NiAs-type IrSb by r2SCAN -> root mean square Fermi velocity 8.62 10⁵ m/s, plasma frequency ωp along a 6.83 eV, intraband plasma frequency for b-axis polarisation 6.83 eV, ωp,c 6.29 eV
epsilon-TaN (P-62m) by r2SCAN -> root mean square Fermi velocity 7.48 10⁵ m/s, plasma frequency ωp along a 3.26 eV, intraband plasma frequency for b-axis polarisation 3.26 eV, ωp,c 3.21 eV
Pb3As2 (R-3m) by r2SCAN -> root mean square Fermi velocity 6.62 10⁵ m/s, plasma frequency ωp along a 2.47 eV, intraband plasma frequency for b-axis polarisation 2.47 eV, ωp,c 2.51 eV
LiSn4 (P-6m2) by r2SCAN -> root mean square Fermi velocity 11.75 10⁵ m/s, plasma frequency ωp along a 9.13 eV, intraband plasma frequency for b-axis polarisation 9.13 eV, ωp,c 6.85 eV
K2SnNb3O9 (Pmm2) by r2SCAN -> root mean square Fermi velocity 3.70 10⁵ m/s
ordered Rb0.5K0.5BiO3 (Fm-3m) by r2SCAN -> root mean square Fermi velocity 2.62 10⁵ m/s, plasma frequency ωp along a 2.45 eV, intraband plasma frequency for b-axis polarisation 2.45 eV, ωp,c 2.45 eV
6R-CaGe2 (R-3m) by r2SCAN -> root mean square Fermi velocity 3.99 10⁵ m/s, plasma frequency ωp along a 1.53 eV, intraband plasma frequency for b-axis polarisation 1.53 eV, ωp,c 1.33 eV
Ga4Si (I4/m) by r2SCAN -> root mean square Fermi velocity 14.82 10⁵ m/s, plasma frequency ωp along a 10.96 eV, intraband plasma frequency for b-axis polarisation 10.96 eV, ωp,c 11.20 eV
PaRuGe (Pnma) by r2SCAN -> root mean square Fermi velocity 1.99 10⁵ m/s
eta-carbide-type Ti3Cu3O by r2SCAN -> root mean square Fermi velocity 2.34 10⁵ m/s, plasma frequency ωp along a 2.63 eV, intraband plasma frequency for b-axis polarisation 2.63 eV, ωp,c 2.63 eV
Li5Be12Al12 (I-43m) by r2SCAN -> root mean square Fermi velocity 6.99 10⁵ m/s, plasma frequency ωp along a 3.75 eV, intraband plasma frequency for b-axis polarisation 3.75 eV, ωp,c 3.75 eV
PaTcGe (Pnma) by r2SCAN -> root mean square Fermi velocity 1.68 10⁵ m/s
Ge3Te4 (R-3m) by r2SCAN -> root mean square Fermi velocity 5.62 10⁵ m/s, plasma frequency ωp along a 4.41 eV, intraband plasma frequency for b-axis polarisation 4.41 eV, ωp,c 3.96 eV
Ta2O3F3 (I213) by r2SCAN -> root mean square Fermi velocity 3.74 10⁵ m/s
Pt5Te4 (P21/c) by r2SCAN -> root mean square Fermi velocity 5.35 10⁵ m/s, plasma frequency ωp along a 3.47 eV, intraband plasma frequency for b-axis polarisation 3.59 eV, ωp,c 2.84 eV
AuCd2Zn (Fm-3m) by r2SCAN -> root mean square Fermi velocity 15.14 10⁵ m/s, plasma frequency ωp along a 8.91 eV, intraband plasma frequency for b-axis polarisation 8.91 eV, ωp,c 8.91 eV
Pt2ZnGa2 (P-3m1) by r2SCAN -> root mean square Fermi velocity 9.94 10⁵ m/s, plasma frequency ωp along a 7.03 eV, intraband plasma frequency for b-axis polarisation 7.03 eV, ωp,c 5.79 eV
PtSi2 (Pnnm) by r2SCAN -> root mean square Fermi velocity 5.35 10⁵ m/s, plasma frequency ωp along a 3.45 eV, intraband plasma frequency for b-axis polarisation 4.91 eV, ωp,c 3.32 eV
Mg2Os4Si5 (Ibam) by r2SCAN -> root mean square Fermi velocity 1.43 10⁵ m/s, plasma frequency ωp along a 0.38 eV, intraband plasma frequency for b-axis polarisation 0.61 eV, ωp,c 0.63 eV